Calculated properties

| Compound | System | Method | Remark | Gibbs energy of the reactant complex relative to the separated reactants (25 °C) [kJ/mol] | Gibbs energy of the first transition state relative to the separated reactants (Si-O forms and H transfer, 25 °C) [kJ/mol] | Gibbs energy of the intermediate relative to the separated reactants (adduct, 25 °C) [kJ/mol] | Gibbs energy of the second transition state relative to the separated reactants (Si-O breaks, 25 °C) [kJ/mol] | Gibbs energy of the product complex relative to the separated reactants (25 °C) [kJ/mol] |
|---|---|---|---|---|---|---|---|---|
| NH₃-assisted Si-O hydrolysis step in aqueous etching of SiO₂ (modeled by the Si(OSiH₃)(OH)F-OSiH₃ cluster) | associative pathway, 3 additional explicit waters, etchant concentration 1 mol/L | ωB97M-V/C-PCM//B3LYP-D4 | this method missed its lab check | 9.5 | 44.4 | 9.4 | 53.5 | 20.8 |